With transition-state theory on ωB97M-V//r2SCAN+rVV10, we obtain for tricarbonyl(cycloheptatriene)molybdenum adsorbed on a full inhibitor layer of bis(dimethylamino)dimethylsilane (bound by SiMe2(NMe2)2 + H* → SiC4H12N* + C2H7N; 2.1 per nm²) on amorphous SiO2 with 4.1 OH per nm² (1.45 nm² cell) (remark: not checked against measurements; one patch of a glass that a learned potential made; the slab has a lower form; with estimated vibrations) a Arrhenius activation energy of molecular desorption (250 °C) of 0.81 eV, a log10 of the rate constant of molecular desorption in s⁻¹ (150 °C) of 8.3, a log10 of the rate constant of molecular desorption in s⁻¹ (250 °C) of 10.2 and a log10 of the rate constant of molecular desorption in s⁻¹ (350 °C) of 11.4.

Calculations on an In atom (bonded to 4 O; to 5 O without the defect; 2.33 Å from the defect) at an O vacancy holding one H (charge +1; as H on metal; the missing O was bonded to 1 In, 1 Ga and 2 Zn; nearest metals Ga at 1.9 Å, Zn at 2.0 Å, In at 2.3 Å, Zn at 2.6 Å and Ga at 3.5 Å) in a-InGaZnO$_{4}$ at a low density of 5.53 g/cm³ with r²SCAN (remark: such values missed their lab check, which had only other elements; a learned potential made the glass) yield a quadrupole coupling C_Q of ¹¹⁵In of -187 MHz and a field-gradient asymmetry η of 0.62.